a Si dangling bond (backed by three C) with added NH2 near the interface of nitrided SiO2 on the polar faces of 4H-SiC, 0.7 Å into the 4H-SiC from interface 1, the Si face, (0001), of 4H-SiC against nitrided SiO2
functional: TASK
remark: one site in one model; shallow levels aren't counted; a lower structure may be missing; its depth differs with its charge
stable charge across the gap of 4H-SiC: 0.00 e